Simulation summary

| formula | case | theory | remark | result |
|---|---|---|---|---|
| wurtzite-phase Al0.75Y0.25N (0001) layer between two grounded Si-terminated NiSi2 (111) contacts | 8 cation planes thick, ordered alloy with zigzag chains of the rarer cation, fluorite-type NiSi2 strained to fit the film, abrupt single-domain model, at the interface that the polarization points toward | r2SCAN+rVV10 | not checked against measurements | interfacial Al–Ni contact density (Al in the film, Ni in the electrode) 5.4 per nm²; shortest distance from a film aluminum atom to an electrode nickel atom 2.73 Å; average Al(film)–Ni(electrode) bond length 2.80 Å; interfacial Y–Si contact density (Y in the film, Si in the electrode) 5.4 per nm²; shortest distance from a film yttrium atom to an electrode silicon atom 2.84 Å; average Y(film)–Si(electrode) bond length 2.90 Å |
| a shorted capacitor of wurtzite AlN (0001) between Ni(111) electrodes | 8 cation planes thick, fcc Ni strained to fit the film, abrupt single-domain model, at the interface that the polarization points toward | r2SCAN+rVV10 | not checked against measurements | interfacial Al–Ni contact density (Al in the film, Ni in the electrode) 36.0 per nm²; shortest distance from a film aluminum atom to an electrode nickel atom 2.46 Å; average Al(film)–Ni(electrode) bond length 2.71 Å |